compound & symmetry & method & remark & heat of formation [eV/atom] \\
\hline
ordered K$_{0.5}$Rb$_{0.5}$CdF$_{3}$ & Fm$\bar{3}$m & GGA-PBE & doubtful & -2.4 \\